First-principles data

Within PBEsol, hexagonal NbPt₃S₄Se₄ (space group P-6m2) is found to have a density of states within about 0.4 eV of the Fermi energy of 0.590 states/eV per atom.
orthorhombic Al₆Co₄NiRh (space group Imm2) (-1% [001] uniaxial strain) was studied in HSE06, where its density of states within about 0.4 eV of the Fermi energy equals 0.267 states/eV per atom, its spin polarization near EF equals 10.79 % and its maximum site-projected spin moment equals 1.229 μB.
tetragonal CuMgScZn (space group P4₂/mmc) was studied in r2SCAN, where its density of states within about 0.4 eV of the Fermi energy equals 0.624 states/eV per atom.
orthorhombic CdMg₆Pt₈Zn (space group Cmmm) was studied in LDA, where its density of states within about 0.4 eV of the Fermi energy equals 0.223 states/eV per atom.